Computed values

Crystal & Space group & Case & Functional & Remark & Result & measured \\
\hline
trigonal Bi$_2$Mg$_2$Sr & P$\bar{3}$m1, no. 164 & - & PBEsol & - & lattice constant a 4.792 angstrom; lattice parameter c 7.887 angstrom & - \\
(110)-oriented Heusler InCu$_2$Lu surface & Fm$\bar{3}$m, no. 225 & 9.3 Å thick & PET-MAD-S 1.6 (machine-learned potential) & - & γ$_{surf}$ 1.41 J/m^2 & - \\
(11$\bar{2}$0)-oriented rhombohedral Ca$_2$N surface & R$\bar{3}$m, no. 166 & 3.6 Å thick & PBEsol & doubtful & electron work function 2.09 eV & Ca2N (R-3m): work function 2.6 eV (plane perpendicular to the anionic electron layer) \\
HfO2 & P42/nmc & (100) surface, 3.5 Å film & PBE & doubtful: it includes the strain energy of another functional's geometry & γ$_{surf}$ 0.92 J/m^2 & - \\
monoclinic Ni$_2$Co$_3$Si$_{10}$ & C2/m, no. 12 & neutral V$_{\mathrm{Si}}$ (site 2 of 5), 45-atom cell, chemical potentials of the pure elements & PET-MAD-S 1.6 (machine-learned potential) & - & formation enthalpy 2.04 eV & - \\
(110)-oriented chalcopyrite InAgSe$_2$ surface & - & 6.4 Å thick & r²SCAN & - & EA 4.16 eV & - \\
rhombohedral PtNi$_3$As$_8$ & R$\bar{3}$, no. 148 & - & PBEsol & - & N(E) within ~0.4 eV of E$_F$ 0.248 states/eV per atom; G$_H$ 72.10 GPa; VRH Young's modulus 184.1 GPa; formation energy referenced to the Pa$\bar{3}$ phases of PtAs$_2$ and NiAs$_2$ 12.68 meV/atom; isotropic Poisson ratio (VRH) 0.277; polycrystalline longitudinal sound velocity 5.291 km/s & - \\
(010)-oriented orthorhombic Al$_3$CuPtTi surface & Amm2, no. 38 & 5.5 Å thick & r²SCAN & - & electron work function 4.19 eV & - \\
trigonal MoSSe & P$\bar{3}$m1, no. 164 & sheet, 1 monolayer & PBE & doubtful & EA 4.44 eV & - \\
(010)-oriented orthorhombic Ge$_2$N$_2$O surface & Cmc2$_1$, no. 36 & 8.7 Å thick & PBEsol & - & EA 4.83 eV & - \\
orthorhombic CuAuO & Cmme, no. 67 & neutral Cu$_{\mathrm{i}}$, 24-atom cell, chemical potentials of the pure elements & PBE & - & formation enthalpy 1.47 eV & - \\
hexagonal HgPtMgSi & P6$_3$mc, no. 186 & Zn$_{\mathrm{Hg}}$, 1 of 8 replaced & LDA & doubtful: it includes the strain energy of another functional's geometry & substitution energy -0.06 eV & - \\
(001)-oriented tetragonal γ-AlLiO$_2$ surface & - & 7.8 Å thick & RPBE & doubtful: it includes the strain energy of another functional's geometry & γ$_{surf}$ 1.66 J/m^2 & - \\
trigonal B$_3$PSb$_2$ & P3m1, no. 156 & Te$_{\mathrm{Sb}}$ (site 1 of 2), +1% (0001) biaxial strain ({111} of the parent cubic lattice), 1 out of 8 replaced & PBEsol & - & lattice constant a 3.580 angstrom; lattice parameter c 8.617 angstrom; average of the 4 shortest interatomic distances from the doping site 2.259 angstrom; atomic volume change ΔΩ/Ω$_0$ -0.420 % & - \\
orthorhombic BN & Fmm2, no. 42 & sheet, 1 monolayer & PBE & - & E$_{vac}$ − E$_{VBM}$ 5.82 eV & - \\
(100)-oriented orthorhombic SnGe surface & Pmma, no. 51 & 6.5 Å thick hydrogen-passivated film & PBEsol & - & z$_{max}$ − z$_{min}$ of the non-H nuclei in the slab 4.333 angstrom; shortest distance between non-H atoms 2.443 angstrom & - \\
(110)-oriented triclinic GeCSi$_4$ surface & P$\bar{1}$, no. 2 & 9.2 Å thick & WC & - & electron work function 4.58 eV & - \\
KTiS2 & R-3m & (11-20) surface, 5.5 Å film & PBE & - & γ$_{surf}$ 0.32 J/m^2 & - \\
(010)-oriented orthorhombic Nb$_2$CN surface & Pmmn, no. 59 & 8.8 Å thick & PBE & doubtful & N(E) within ~0.2 eV of E$_F$ 0.365 states/eV per atom & - \\
(010)-oriented monoclinic Ti$_2$HfSi$_3$C$_6$ surface & Cm, no. 8 & 9.7 Å thick & PBE & - & γ$_{surf}$ 1.76 J/m^2 & - \\
orthorhombic NbTiO$_4$ & Cmmm, no. 65 & - & LDA & - & N(E) within ~0.2 eV of E$_F$ 0.594 states/eV per atom & - \\
(0001)-oriented hexagonal SnCu$_3$ surface & P6$_3$/mmc, no. 194 & 6.4 Å thick & PBE & doubtful & N(E) within ~0.2 eV of E$_F$ 0.415 states/eV per atom & - \\
GaAl2AsSb2 & P3m1 & (11-20) surface, 8.6 Å film & HSE06@PBE & - & calculated smallest valence-to-conduction band gap at the same k-point 1.742 eV & - \\
monoclinic Ta$_2$AlLaO$_8$ & Cm, no. 8 & - & MACE-MPA-0 (machine-learned potential) & - & G$_H$ 24.57 GPa; VRH Young's modulus 69.12 GPa; highest Gamma-point phonon wavenumber of the calculated cell 881.0 cm^-1; isotropic Poisson ratio (VRH) 0.407; polycrystalline longitudinal sound velocity 5.048 km/s; polycrystalline transverse sound velocity 2.003 km/s & - \\
hexagonal Mo$_2$Zr$_2$C$_3$Si & P6$_3$mc, no. 186 & Al$_{\mathrm{Si}}$, 25% Al doping & PBEsol & - & N(E) within ~0.4 eV of E$_F$ 0.356 states/eV per atom & - \\
ferroelectric NbLiO$_3$ & - & - & r²SCAN & - & lattice constant a 5.131 angstrom; lattice parameter c 13.88 angstrom & a = 5.147, c = 13.856 Å (hexagonal axes) \\
anti-La2O3-type Mg$_3$Sb$_2$ & - & neutral F$_{\mathrm{i}}$, 30-atom supercell & PBEsol & - & largest atomic shift in the host crystal 0.548 angstrom & - \\
(001)-oriented cubic MnS$_2$ surface & Fd$\bar{3}$m, no. 227 & 7.0 Å thick & PBEsol & - & γ$_{surf}$ 0.60 J/m^2 & - \\
rhombohedral GaInSSe & R3m, no. 160 & - & r2SCAN+D3(BJ) & - & calculated smallest valence-to-conduction band gap at the same k-point 1.162 eV & - \\
monoclinic BiSbSeTe$_2$ & Pm, no. 6 & sheet, 1 monolayer & r2SCAN+D3(BJ) & - & energy of cleavage 0.32 J/m^2 & - \\
(110)-oriented orthorhombic Fe$_2$BaS$_3$ surface & Cmcm, no. 63 & 13.6 Å thick & PBE & doubtful & electron work function 3.38 eV & - \\
orthorhombic NiSi & Pmmn, no. 59 & - & optB88-vdW & - & N(E) within ~0.4 eV of E$_F$ 0.285 states/eV per atom & - \\